## Cu4S3Se5Si2Zn2 [P1]
PET-OMat-S (machine-learned potential) results
energy of formation: -0.5 eV per atom